Simulation summary

* ullmannite-type PdSbS (space group P2$_{1}$3), Ge$_\text{Sb}$ center, site fraction 1/8: r2SCAN cell parameter a 6.205 Å, average distance from the impurity site to the 4 nearest atoms 2.500 Å, per-atom volume change ΔV/V$_{0}$ -1.737 %
* tetragonal LiBi (110) surface (space group P4/mmm), 9.4 Å thick film: LDA vacuum work function 3.82 eV
* L12 Zr$_{3}$Al (111) surface, 5.1 Å thick film: PBEsol (remark: doubtful: it includes the strain energy of another functional's geometry) γ$_{surf}$ 1.82 J m-2
* trigonal MgGeN$_{2}$ (magnesium germanium nitride) (space group P3m1), (11$\bar{2}$0) face, 9.6 Å thick film: PBE+D3 electron affinity χ 3.92 eV